First-principles data

compound	symmetry	method	calculated minimum direct band gap [eV]
NaPb2Mn2V3O12	C2/c	r2SCAN+U	2.01